DFT results

Formula  Symmetry  Theory  Density of states N(E) averaged over approximately EF ± 0.4 eV [states/eV per atom]
ZrSi2  P21/m  PW91  0.254